Calculated properties

r2SCAN+rVV10 gives As2TeSeI2 [Pm] an electron effective mass m* of 0.30 mₑ.